We ran r2SCAN meta-GGA on Ga incorporated on the Zn sublattice in AlZnCu$_4$ in C2/m, monoclinic (1 out of 6) (remark: doubtful) and found that its DOS near E$_F$ (about ±0.4 eV) is 0.254 states/eV per atom.
When PtRb$_2$H$_6$ in Fm$\bar{3}$m, cubic is calculated with HSE06 hybrid DFT, the calculated VBM–CBM gap is 5.11 eV.
We ran HISS on Al$_6$Cu$_3$Ni$_2$Pt in P4mm, tetragonal and found that its DOS near E$_F$ (about ±0.4 eV) is 0.180 states/eV per atom.
We ran EAM (force field) on CuWTi in P4/nmm, tetragonal and found that its bulk modulus K is 146 GPa.